Simulation summary

Q: What does r2SCAN, against HSE06's band edges give for H_i in BCNa (space group #64)?
A: The donor ionization energy is 0.35 eV, the deepest defect transition level, from the nearer of the VBM and CBM is 0.35 eV, the acceptor charge transition level referenced to the VBM is 0.80 eV and the formation energy of H_i⁺ at the VBM is 0.84 eV.

Q: What does r²SCAN give for a (10-13) slab of S3Tl2 (space group #156) (remark: perhaps lowered by a distortion)?
A: The surface energy per unit area is 0.11 J/m2.

Experimentally, FeO4W (ferberite, P2/c) has a density of 7.5 g/cm³ (specific gravity).
Task: estimate the r2SCAN+U result for FeO4W (space group #2).
Answer: D_calc 7.45 g/cm3 and formation energy with respect to competing phases -79 meV per atom

Task: estimate the r2SCAN+rVV10 result for the (010) surface of HgGaS2Cl (space group Pnnm).
Answer: electron affinity at the semilocal level 5.57 eV and ionisation energy I at the semilocal level 7.16 eV

Task: estimate the r2SCAN+rVV10 result for a (1 0 1) slab of GeHf (space group #63).
Answer: surface energy per unit area 1.36 J/m2

Task: estimate the HSE06 result for I6Li2Th (space group #163).
Answer: computed E_g 3.82 eV

Task: estimate the r²SCAN result for GdBiZr6O16 (space group I-4m2) (remark: the magnetic order is undecided).
Answer: net magnetic moment μ 0.29 μ_B/atom

Q: What does r²SCAN give for CsPt2Sc3Sn (space group #139)?
A: The net magnetic moment μ is 0.00 μ_B/atom.

Task: estimate the HSE06 result for F6LaPr (space group #150) (remark: 4f levels left out).
Answer: computed lowest direct bandgap 9.86 eV

Task: estimate the HSE06 result for Al3Cu2O6Rb (space group #166).
Answer: computed lowest direct bandgap 2.95 eV

Q: What does r²SCAN give for a (1 1 0) slab of Al2CuN4P (space group #31)?
A: The ionisation energy is 4.70 eV.

Task: estimate the r²SCAN result for CTaTi (space group #109).
Answer: bulk modulus B_0 205 GPa